DFT results

V2W (P-3m1) by r2SCAN meta-GGA => volume 14.1 Å³/atom